First-principles data

[r2SCAN+rVV10] Pm-3m TmTl(100) on P4/nmm AcOBr(001): shortest nearest-neighbor distance across the interface = 2.81 Å, interface dipole Δ = 0.47 eV
[r2SCAN+rVV10] cubic C(111) on top of β-ZrMo2O8(20-1): shortest nearest-neighbor distance across the interface = 1.39 Å